Task: estimate the PBEsol on HSE06 geometries result for Os on Ga's site in beta-Ga2O3 (C2/m) (charge +1, spin 1, on the Ga site with 6 O at a mean 2.00 Å, about Cs symmetry, nucleus: Ga with 4 O at 1.82 to 1.88 Å, 3.38 Å from the atom with the most spin, mean of 2 alike) (remark: the sign means little, as η is near 1).
Answer: quadrupole coupling eQVzz/h of ⁶⁹Ga -22.2 MHz

Task: estimate the HSE06 hybrid DFT result for $\mathrm{N_{i}}$–$\mathrm{P_{N}}$ in alpha-gallium nitride (charge 0, spin 1/2, about Cs symmetry, nucleus: Ga with 4 N at 1.90 to 1.94 Å and 1 P at 2.67 Å, 2.67 Å from the atom with the most spin, mean of 2 alike).
Answer: quadrupole coupling eQVzz/h of ⁶⁹Ga 34.5 MHz, field-gradient asymmetry η 0.26, net spin on the atom (in its Voronoi cell) 0.010 electrons, net s spin on the atom (in its PAW sphere) 0.002 electrons, net p spin on the atom (in its PAW sphere) 0.004 electrons and net d spin on the atom (in its PAW sphere) 0.009 electrons

Q: What does r2SCAN on HSE06 geometries give for $\mathrm{Va_{Zn}}$–$\mathrm{W_{In}}$ in IGZO (No. 10) (Ga and Zn ordered in rows, charge 0, spin 1/2, on the In site with 6 O at a mean 2.19 Å, about C1 symmetry, nucleus: Ga with 5 O at 1.86 to 2.04 Å, 3.15 Å from the atom with the most spin) (remark: sensitive to the k-mesh)?
A: The quadrupole coupling eQVzz/h of ⁶⁹Ga is 19.5 MHz and the net spin on the atom (in its Voronoi cell) is 0.011 electrons.